First-principles data

* Sc2Hf2BiSb (No. 107): r2SCAN meta-GGA volume 23 Å³/atom
* thortveitite-type manganous pyrophosphate: r2SCAN+U gap slope with pressure -0.9 meV/GPa, calculated gap slope with log volume 0.12 eV, calculated least direct gap slope with log volume 0.13 eV, log moment slope with log volume 0.04, hydrostatic bulk modulus 124 GPa
* MnTa2Se6 (No. 12): r2SCAN+rVV10 shear modulus 25.5 GPa, Young's modulus 62.3 GPa, Poisson ratio 0.22, density 7.49 g/cm³, hydrostatic bulk modulus 33.8 GPa, universal anisotropy index 2.3
* NaAl2O2(PO4) (C2/c): r2SCAN shifted to the HSE06 gap refractive index at long wavelengths 1.56, electronic permittivity 2.44, refractive index at 589 nm 1.57, birefringence at long wavelengths 0.013, birefringence at 589 nm 0.014, Abbe number 81
* TaMn2Pt9 (No. 123): r2SCAN meta-GGA elastic constant (C11) 338 GPa, elastic constant (C12) 196 GPa, elastic constant (C13) 194 GPa, elastic constant (C33) 331 GPa, elastic constant (C44) 119 GPa, elastic constant (C66) 123 GPa
* NaAg3F6 (Amm2): r2SCAN meta-GGA nearest neighbours (Ag–F) 2.05 Å, nearest neighbours (Na–F) 2.44 Å
* sibirskite (CaBO2(OH)): r2SCAN meta-GGA quadrupole coupling size (H) 0.161 MHz, highest NQR line (H) 0.126 MHz, field gradient Vzz (B) 2.66 ×10²¹ V/m², field gradient's asymmetry (B) 0.35, quadrupole coupling size (B) 2.61 MHz, highest NQR line (B) 1.33 MHz
* HfTi3P (No. 62): r2SCAN meta-GGA electrons per atom (filled shells, Hf 5d) 3.1, band centre from the Fermi level (filled shells, Hf 5d) -1.56 eV, electrons per atom (filled shells, Ti 3d) 3.0, band centre from the Fermi level (filled shells, Ti 3d) -1.35 eV, electrons per atom (filled shells, P 3p) 3.9, band centre from the Fermi level (filled shells, P 3p) -4.36 eV
* SrPtF5 (C2/c): HSE06 hybrid DFT calculated band gap 0.0 eV
* AuSn4Te5 (No. 139): r2SCAN+rVV10 interband ε2 (3 eV) 14, interband ε2 (5 eV) 3.1
* TiPd5Sb (No. 123): r2SCAN meta-GGA plasma frequency 2.29 eV, rms Fermi velocity 3.31 ×10⁵ m/s, resistivity times mean free path 34.0 ×10⁻¹⁶ Ω m², lowest plasma frequency 1.82 eV, highest plasma frequency 2.49 eV, resistivity times mean free path along best axis 27.1 ×10⁻¹⁶ Ω m²
* CaCrAmO4 (No. 2): r2SCAN+U electron mass (at 2° from b) 9.6 m_e
* NbVCu2Si4 (No. 99): r2SCAN meta-GGA plasma frequency 1.79 eV, rms Fermi velocity 3.10 ×10⁵ m/s, resistivity times mean free path 56.3 ×10⁻¹⁶ Ω m², lowest plasma frequency 1.69 eV, highest plasma frequency 1.98 eV, resistivity times mean free path along best axis 49.2 ×10⁻¹⁶ Ω m²
* Re2O7 (dirhenium heptoxide) (No. 19): r2SCAN+rVV10 formation energy -1.6 eV/atom; vs observed: formation enthalpy = -1240.1 kJ/mol (298 K)
* NpNbO4 (No. 15): r2SCAN shifted to the HSE06 gap refractive index at long wavelengths 2.50, electronic permittivity 6.26, refractive index at 589 nm 2.70, birefringence at long wavelengths 0.256, birefringence at 589 nm 0.735, onset of direct absorption at 1 per μm 1.76 eV
* CaHf2TeO8 (No. 65): r2SCAN meta-GGA volume 13 Å³/atom
* Sr5In4Ga (P4/mmm): r2SCAN meta-GGA unscreened plasma energy of free electrons 5.43 eV, least unscreened plasma energy over polarisations 5.32 eV, lowest plasmon 10.15 eV, plasmonic quality −ε1/ε2 at 633 nm 0.98, sunlight absorbed by an opaque piece 33 %, daylight through a 10 nm film 39 %
* V2MnB2 (No. 71): r2SCAN meta-GGA elastic constant (C11) 367 GPa, elastic constant (C12) 133 GPa, elastic constant (C13) 133 GPa, elastic constant (C22) 507 GPa, elastic constant (C23) 54.1 GPa, elastic constant (C33) 455 GPa
* BiFeO3 (R-3): r2SCAN+U sizes of spin moments (with spin-orbit coupling, Fe) 4.01 μB
* YMg4S5 (No. 139): r2SCAN meta-GGA formation energy -1.7 eV/atom
* NiGa2Se4 (No. 1): r2SCAN meta-GGA elastic constant (C45) -1.7 GPa, elastic constant (C46) 2.0 GPa, elastic constant (C56) 1.4 GPa
* Ti2Nb6Pt (C2/m): r2SCAN meta-GGA colour CIELAB (L*) 84, colour CIELAB (a*) 0.00, colour CIELAB (b*) 6, colour CIELAB (C*) 6
* C4H6CuN8 (No. 14): r2SCAN+rVV10 Curie Weiss temperature 0.089 K
* Ba2CoSi2O7 (No. 113): r2SCAN+U electron mass (in the ab plane) 4.6 m_e, electron mass (along c) 5.3 m_e